Simulation summary

| compound | space group | theory | atomic volume [Å^3/atom] |
|---|---|---|---|
| trigonal Ba$_3$P$_2$ | No. 164 | r2SCAN+rVV10 | 35 |